First-principles data

Compound; Case; Functional; Remark; Isotropic ¹⁷⁷Hf hyperfine coupling a [MHz]; Axial ¹⁷⁷Hf hyperfine coupling b (A∥ = a + 2b) [MHz]
monoclinic HfO₂; cobalt in an interstitial position (Coᵢ), charge +2, spin 1/2, about Ci symmetry, nucleus: Hf with 7 O at 2.05 to 2.23 Å and 1 Co at 2.53 Å, 2.53 Å from the atom with the most spin, mean of 2 alike; HSE; "hardly checked against measurements for such a metal; the isotropic part lacks core polarization"; -0.56; 0.28